First-principles data

EuH₂ (space group Pnma, no. 62), (001)-oriented surface, 6.9 Å thin film; HSE06 hybrid DFT; IP 2.80 eV
FeB-type TiSi, (110)-oriented surface, 7.9 Å thin film; r2SCAN meta-GGA; work function Φ 4.04 eV
Ca₂Mg₃Ag (space group P6₃/mmc, no. 194), (101̄0)-oriented surface, 15.8 Å thin film; DFT-LDA (remark: doubtful: it includes the strain energy of another functional's geometry); surface formation energy 0.75 J/m2
GaAlNP (space group Pmc21), (110) surface, 15.2 Å film; r²SCAN+D3(BJ)-ATM; computed band gap Eg 1.35 eV
CrRuIrGa (space group F4̄3m, no. 216), (110)-oriented surface, 6.3 Å thin film; r2SCAN meta-GGA (remark: not the ground state; doubtful); N(E) within ~0.2 eV of EF 0.651 states/eV per atom; spin polarisation in the vicinity of the Fermi level 29.60 %; highest spin moment of any atom 2.975 Bohr magnetons
IrRh₆Zn (space group P4/mmm, no. 123); r2SCAN meta-GGA; lattice parameter a 3.801 angstrom; length of lattice vector c 7.613 angstrom
Mn₄FeNi₅ (space group P4/mmm, no. 123), (101)-oriented surface, 10.7 Å thin film; HSE06 hybrid DFT; N(E) within ~0.2 eV of EF 0.177 states/eV per atom; highest spin moment of any atom 4.268 Bohr magnetons
RhNbO₄ (space group P2/c, no. 13), (010)-oriented surface, 17.1 Å thin film; HISS; electron affinity (EA) 5.36 eV
Mg₃SbAs₅ (space group Cc, no. 9); HSE06 hybrid DFT (remark: doubtful: it includes the strain energy of another functional's geometry); formation energy per atom -0.34 eV per atom
Ba₆ZnIn₃Ge₄ (space group C2, no. 5); GGA-PBEsol; computed band gap Eg 0.00 eV
Hf₅Fe₂Au (space group I4/mcm, no. 140), neutral iron vacancy (VFe), 32-atom simulation cell, with respect to the elemental phases; AM05 (remark: doubtful: it includes the strain energy of another functional's geometry); formation enthalpy 1.98 eV
tetragonal H₆PNO₄; r2SCAN meta-GGA; lattice parameter a 7.345 angstrom; length of lattice vector c 7.614 angstrom [experimental value: a = 7.492, c = 7.522 Å (288 to 298 K)]
Zr₂NiCu (space group P2₁/m, no. 11); PBEsol+DMFT; computed band gap Eg 0.00 eV
FeSi (space group Pm3̄m, no. 221), (110)-oriented surface, 13.5 Å thin film; HSE06 hybrid DFT; work function Φ 4.94 eV
Nb₄W₂SiGe₃ (space group Amm2, no. 38); revTPSS; computed band gap Eg 0.00 eV
Mn₂AlZn (space group P4/mmm, no. 123); r2SCAN meta-GGA; volume per atom 13.6 Å3/atom
Ba₂In₂Bi₂P (space group C2/m, no. 12); vdW-DF3-opt2; N(E) within ~0.2 eV of EF 0.287 states/eV per atom
Fe₆PtPdNi₂ (space group P4mm, no. 99); AM05; net magnetic moment μ 1.86 μ_B/atom
V2MoMn (space group F-43m), (110) surface, 8.3 Å film; GGA-PBEsol; surface formation energy 3.15 J/m2
Ti2Mo (space group I4/mmm); optB88-vdW; N(E) within ~0.4 eV of EF 1.528 states/eV per atom
Pb₃Sn₂SSe₄ (space group I4/mmm, no. 139), neutral lead-on-tin antisite (PbSn), 30-atom host supercell; GGA-PBEsol; computed energy gap between occupied and unoccupied states 0.000 eV
Hf6In2N (space group P-3m1), (10-10) surface, 10.8 Å film; r2SCAN meta-GGA; mean nearest-neighbour (NN) spacing 2.415 angstrom; film thickness (nucleus to nucleus) 9.103 angstrom; closest atom–atom distance 2.150 angstrom
Ag₂TeSe₄ (space group Pbam, no. 55), niobium substituting for tellurium (NbTe), 1 out of 4; r²SCAN+rVV10 (remark: doubtful: it includes the strain energy of another functional's geometry); energy of substitution -2.71 eV
TaNb₂Mo₃ (space group P4/mmm, no. 123), (110)-oriented surface, 4.5 Å thin film; HSE06 hybrid DFT; work function Φ 4.49 eV
orthorhombic IrSi, (110)-oriented surface, 8.4 Å thin film; r²SCAN+D3(BJ); N(E) within ~0.2 eV of EF 0.438 states/eV per atom
VSiSb (space group P4/nmm, no. 129), (100)-oriented surface, 8.8 Å thin film; r2SCAN meta-GGA; net magnetic moment μ 0.27 μ_B/atom
Hf₄ZnGa (space group P4/mcc, no. 124); TASK; computed band gap Eg 0.00 eV
HfPd₉Sn₂ (space group P4/mmm, no. 123), arsenic substituting for tin (AsSn), 1 out of 4; WC; N(E) within ~0.4 eV of EF 0.326 states/eV per atom
CaGaSn (space group P6₃/mmc, no. 194); GGA-PBEsol; N(E) within ~0.4 eV of EF 0.192 states/eV per atom
CsVMo2O8, (10-10) film, about 15 Å thick; HISS; computed band gap Eg 2.22 eV
Cd₅HgSe₆ (space group P31m, no. 157); GGA-PBEsol; polycrystalline shear modulus in the Voigt-Reuss-Hill approximation 14.63 GPa; Hill-averaged Young's modulus 40.12 GPa; mixing energy relative to CdSe and HgSe in the P63mc structure 2.305 meV/atom; νH 0.371; longitudinal wave velocity of the polycrystalline aggregate 3.444 km s⁻¹; vt (polycrystal) 1.558 km s⁻¹
HfTiSi (space group P31m, no. 157), neutral silicon vacancy (VSi) (next to 6 Hf and 3 Ti), 27-atom host supercell; HSEsol; N(E) within ~0.4 eV of EF 0.444 states/eV per atom